We ran PET-OMat-S (machine-learned potential) on Cu3Sr2O5 (Cmmm, orthorhombic) and found that its minimum optical phonon frequency ω_min at the Γ point (imaginary modes negative) is 57.93 cm⁻¹.
When GaIrCaBa (R3m, rhombohedral) is calculated with PBEsol, the minimum optical phonon frequency ω_min at the Γ point (imaginary modes negative) is 60.22 cm⁻¹, the phonon-limited basal-plane resistivity at 300 K is 94.26 micro-ohm cm, the 300 K lattice-scattering resistivity along c is 78.03 micro-ohm cm, the λ_e-ph is 0.483 and the mean free path l_e of conduction electrons at 300 K is 5.593 nm.
We ran PET-MAD-S 1.6 (machine-learned potential) on Rh4Ti (I4/m, tetragonal) and found that its minimum optical phonon frequency ω_min at the Γ point (imaginary modes negative) is 154.3 cm⁻¹.
We ran HSE06 on Sb4AlP4As (I-4m2, tetragonal) and found that its minimum optical phonon frequency ω_min at the Γ point (imaginary modes negative) is -50.99 cm⁻¹.
We ran PBEsol on AuPt2La (P4/mmm, tetragonal) and found that its minimum optical phonon frequency ω_min at the Γ point (imaginary modes negative) is 80.90 cm⁻¹.
When RhNa2 (Fm-3m, cubic) is calculated with PBEsol, the minimum optical phonon frequency ω_min at the Γ point (imaginary modes negative) is 151.3 cm⁻¹.
We ran vdW-DF-cx on ScInN2 (R3m) and found that its minimum optical phonon frequency ω_min at the Γ point (imaginary modes negative) is 100.6 cm⁻¹.
We ran PBEsol on TiCdLiNaO4 (I-4, tetragonal) (ε_biax = -3% in the (001) plane) and found that its minimum optical phonon frequency ω_min at the Γ point (imaginary modes negative) is 128.1 cm⁻¹, its ε_∞ (isotropic average) is 3.637, its static refractive index n(0) averaged over directions is 1.907 and its linear birefringence (e-ray index minus o-ray index) is 0.100.
We ran PET-OMat-S (machine-learned potential) on VTi2Ta2N5 (P-6m2, hexagonal) and found that its minimum optical phonon frequency ω_min at the Γ point (imaginary modes negative) is 77.57 cm⁻¹.
When Al2Fe2La2C (C2/m, monoclinic) ((001) plane strained biaxially by +1.6%, remaining dimensions unchanged) is calculated with PBEsol, the minimum optical phonon frequency ω_min at the Γ point (imaginary modes negative) is 100.2 cm⁻¹.
We ran r2SCAN on CdCu2SiSe4 (I-42m, tetragonal) and found that its minimum optical phonon frequency ω_min at the Γ point (imaginary modes negative) is 46.77 cm⁻¹, its lattice thermal conductivity (κ_xx + κ_yy + κ_zz)/3 at 300 K is 3.446 W/m-K, its phonon thermal conductivity κ_ph in the plane normal to c at 300 K is 3.646 W/m-K, its lattice thermal conductivity parallel to c (300 K) is 3.045 W/m-K and its direction-averaged lattice contribution to the thermal conductivity at 300 K with every element isotopically pure is 3.477 W/m-K.
When ScZrNi4Al2 (P-6m2) is calculated with HSE06, the minimum optical phonon frequency ω_min at the Γ point (imaginary modes negative) is 111.0 cm⁻¹.